DFT results

- clean (111) surface of rhodium, surface Rh atom (bonded to 9 Rh, and to I of the adsorbate; 0.1 Å above the adsorbate-free surface's top heavy atom; one of 7 alike) beside intact adsorbed TiI4, at a coverage of 1.01/nm²: RPBE ΔSCF on r²SCAN+rVV10 geometries (remark: its lab check passed, but had no case like this; partly dissociated, with a bond stretched by over 18%; at best metastable, as a reacted form is lower) core-level Rh 3d5/2 binding energy (from the Fermi level, calibrated to one measured line) 306.85 eV, core-level Rh 3d5/2 binding-energy shift (relative to the substrate's own line) -0.37 eV